With PBEsol ΔSCF on r²SCAN+rVV10 geometries, we obtain for a C atom (in a molecule with no bond to the surface; bonded to N and 2 C; C-N 1.36 Å, C-C 1.40 to 1.41 Å) of intact adsorbed benzotriazole on Ru(0001) surface with a monolayer of hydrogen adsorbed at fcc hollow sites (adsorption density 0.99 nm⁻²) (remark: its lab check passed, but had no case like this; a charge-transfer final state, so the main line may lie higher) a C 1s binding energy (referenced to the Fermi level, calibrated to one measured line) of 285.62 eV.